First-principles data

DFT (PBEsol) predicts that Ti substituting for La in NaLa2FeO6 in R-3 (1 in 6) has a net μ_spin per cell of 8 Bohr magnetons and a maximum local spin moment of 2.080 Bohr magnetons. rVV10 predicts that the point defect Si_{As} in francium rubidium silver arsenide (FrRb₂Ag₃As₂) in R-3m (sublattice concentration 1/8) has a net μ_spin per cell of 1 Bohr magnetons and a maximum local spin moment of 0.227 Bohr magnetons.